Computed values

Compound, Space group, System, Method, Remark, Result, measured
rutile GeO2, P42/mnm, +0.8% uniaxial strain along [001], PBEsol on HSE06 bands + spin-orbit coupling, -, "electron mobility at 300 K (mean over directions) 452.9 cm²/(V s); electron mobility at 300 K (along the stress) 560.7 cm²/(V s); electron mobility at 300 K (across the stress, on average) 399.0 cm²/(V s)", -
AgTaO₃, R3̄c, -, PET-OMat-S (machine-learned potential), -, mean lattice thermal conductivity at 300 K 4.220 W/(m K); lattice thermal conductivity across the c axis at 300 K 4.154 W/(m K); lattice thermal conductivity along the c axis at 300 K 4.354 W/(m K); mean lattice thermal conductivity at 300 K with a single isotope of each element 4.224 W/(m K), -
Ga2Sc3N5, R3m, -, SCAN0, -, theoretical band gap 4.30 eV, -
K₂Li₂PtO₄, C2/m, -, r2SCAN, -, theoretical band gap 1.65 eV, -
BeAl₂Te₃Se, P1, -1.5% uniaxial strain parallel to [100], r2SCAN, -, lattice constant a 5.677 Å; lattice constant b 5.810 Å; lattice constant c 7.050 Å; density 4.550 g/cm³; mean distance to the nearest neighbour 2.407 Å; shortest distance from Te to its first shell of neighbours 2.468 Å, -
PdAl2, Fm-3m, -, rSCAN, doubtful: it includes the strain energy of another functional's geometry, formation energy -0.64 eV per atom, -
PbS, P2₁/m, pressurized to 1.5 GPa, DD-RSH-CAM, -, theoretical smallest direct gap 1.287 eV, "PbS (rocksalt, Fm-3m) at ambient pressure: smallest direct gap = 0.41 eV (300 K, direct)"
Ta₃Zr₂CN₄, P3m1, -, SCAN, doubtful: it includes the strain energy of another functional's geometry, formation energy -1.15 eV per atom, -
Ti₃Si₄C₇, R3m, -, PBEsol, doubtful, electron effective mass 0.77 electron masses, -
Hf2SSe2Te, P3m1, -, HSE06+D3(BJ), -, formation energy -1.47 eV per atom, -
Pt6SiGe3, C2/m, -, PBEsol, -, lowest optical phonon at the zone centre (negative if imaginary) 51.37 cm⁻¹, -
TaMoPt2, Pmmm, -, LDA, doubtful: it includes the strain energy of another functional's geometry, formation energy -0.48 eV per atom, -